When monoclinic ScGaY$_4$N$_6$ (space group C2/m) is calculated with BEEF-vdW (remark: doubtful: it includes the strain energy of another functional's geometry), the alloy formation enthalpy from the C2/m parent compounds Y$_5$ScN$_6$ and Ga$_5$ScN$_6$ is 69.91 meV/atom.